Computed values

- Ca4Sn2N(0 0 1) (I4_1/amd, tetragonal), thickness t = 7.2 Å: DFT-HSE06 (remark: doubtful) density of states within about 0.2 eV of the Fermi level 0.549 states/eV per atom
- SrPd4Bi2, (001) film, about 11 Å thick (on the ordered crystal's own axes), with Sn for the outermost Bi: HSE03 density of states within about 0.2 eV of the Fermi level 0.460 states/eV per atom
- RuPt (P4/mmm): vdW-DF-cx density of states within about 0.2 eV of the Fermi level 1.391 states/eV per atom, mean Fermi velocity 4.685 10⁵ m/s
- RuIr2Si2(11-20) (P-3m1, trigonal), thickness t = 11.9 Å: DFT-PBEsol density of states within about 0.2 eV of the Fermi level 0.734 states/eV per atom
- ZrIrCuAl(1 1 0) (F-43m, cubic), thickness t = 4.4 Å: DFT-PBEsol density of states within about 0.2 eV of the Fermi level 1.068 states/eV per atom
- HfZr2(0 0 1) (Cmcm, orthorhombic), thickness t = 7.6 Å: DFT-r2SCAN density of states within about 0.2 eV of the Fermi level 1.661 states/eV per atom
- Ti4Mo(1 1 0) (I4/m, tetragonal), thickness t = 10.1 Å: SCAN+rVV10 density of states within about 0.2 eV of the Fermi level 1.399 states/eV per atom
- TaRh2Ga(1 1 0) (P4/mmm, tetragonal), thickness t = 4.1 Å: DFT-r2SCAN density of states within about 0.2 eV of the Fermi level 0.675 states/eV per atom
- La2AgCu(1 1 0) (P4/mmm, tetragonal), thickness t = 10.5 Å: DFT-r2SCAN (remark: doubtful) density of states within about 0.2 eV of the Fermi level 0.979 states/eV per atom
- L12 TiIr3: optB88-vdW density of states within about 0.2 eV of the Fermi level 0.706 states/eV per atom, mean Fermi velocity 4.788 10⁵ m/s
- La6Co2Pd, (11-20) film, film thickness ca. 14 Å, Miller–Bravais indices {10-10} in the hexagonal parent, Y substitution at the outermost La positions: MVS density of states within about 0.2 eV of the Fermi level 1.096 states/eV per atom
- In8Se (I4/mmm, tetragonal): DFT-r2SCAN density of states within about 0.2 eV of the Fermi level 0.441 states/eV per atom
- Hf4InC2Sb, (11-20) film, film thickness ~8 Å, plane indexed on the ordered lattice, As replacing the outermost Sb atoms: DFT-r2SCAN density of states within about 0.2 eV of the Fermi level 0.464 states/eV per atom
- SrMg2Pt (Cmcm), (001) surface, 8.1 Å film: DFT-HSE06 density of states within about 0.2 eV of the Fermi level 0.492 states/eV per atom
- ScMo5(1 0 0) (Cmmm, orthorhombic), thickness t = 11.1 Å: DFT-PBEsol density of states within about 0.2 eV of the Fermi level 0.840 states/eV per atom
- HfAu2Zn(1 1 0) (Fm-3m, cubic), thickness t = 9.2 Å: WC density of states within about 0.2 eV of the Fermi level 0.584 states/eV per atom
- TaCo2NiSi5 (P3m1), (11-20) surface, 3.8 Å film: DFT-r2SCAN (remark: doubtful) density of states within about 0.2 eV of the Fermi level 0.432 states/eV per atom
- CaMg5Ag2(1 0 0) (Immm, orthorhombic), thickness t = 9.0 Å: DFT-r2SCAN density of states within about 0.2 eV of the Fermi level 0.605 states/eV per atom
- Nb2Co7, (001) film, about 12 Å thick: WC density of states within about 0.2 eV of the Fermi level 1.343 states/eV per atom, spin polarisation near the Fermi level -46.94 %, largest spin moment on one atom 1.468 μB
- Sc6AsS5(0 1 0) (C2/m, monoclinic), thickness t = 11.0 Å: DFT-PBEsol density of states within about 0.2 eV of the Fermi level 0.480 states/eV per atom
- ZrFe4Si2 (P42/mnm), (100) surface, 10.3 Å film: DFT-HSE06 density of states within about 0.2 eV of the Fermi level 0.353 states/eV per atom, spin polarisation near the Fermi level -8.22 %, largest spin moment on one atom 3.100 μB
- Y5TiN6 (C2/m), (010) surface, 15.1 Å film: DFT-HSE06 density of states within about 0.2 eV of the Fermi level 0.199 states/eV per atom
- Fe4Pd3Ni(0 1 0) (C2/m, monoclinic), thickness t = 6.8 Å: DFT-r2SCAN density of states within about 0.2 eV of the Fermi level 0.790 states/eV per atom, largest spin moment on one atom 3.351 μB
- CoPdNi2 (P3m1): DFT-r2SCAN density of states within about 0.2 eV of the Fermi level 1.217 states/eV per atom, mean Fermi velocity 2.850 10⁵ m/s, spin polarisation near the Fermi level -76.13 %, largest spin moment on one atom 2.094 μB
- Y3Au4Ga2(0 1 0) (C2/m, monoclinic), thickness t = 9.0 Å: DFT-HSE06 density of states within about 0.2 eV of the Fermi level 0.498 states/eV per atom
- ZrTaO4(0 0 1) (P2_1/c, monoclinic), thickness t = 7.9 Å: DFT-r2SCAN density of states within about 0.2 eV of the Fermi level 0.468 states/eV per atom
- SrCo2Sb2(1 0 1) (I4/mmm, tetragonal), thickness t = 12.0 Å: r2SCAN+rVV10 density of states within about 0.2 eV of the Fermi level 0.485 states/eV per atom, spin polarisation near the Fermi level -0.22 %, largest spin moment on one atom 1.791 μB
- BaPd2Ga (Pmmn, orthorhombic): DFT-r2SCAN density of states within about 0.2 eV of the Fermi level 0.351 states/eV per atom
- Nb2W4Mo3(0001) (P-3m1, trigonal), thickness t = 8.2 Å: DFT-PBEsol density of states within about 0.2 eV of the Fermi level 0.875 states/eV per atom
- UNi2As2 (P4/nmm): DFT (LDA) density of states within about 0.2 eV of the Fermi level 1.911 states/eV per atom, spin polarisation near the Fermi level 73.53 %, largest spin moment on one atom 1.844 μB
- AuCuSn3(1 1 0) (P-1, triclinic), thickness t = 7.6 Å: vdW-DF-cx density of states within about 0.2 eV of the Fermi level 0.368 states/eV per atom
- Pd2AsSe(0 0 1) (P2_1/c, monoclinic), thickness t = 8.5 Å: DFT-r2SCAN density of states within about 0.2 eV of the Fermi level 0.425 states/eV per atom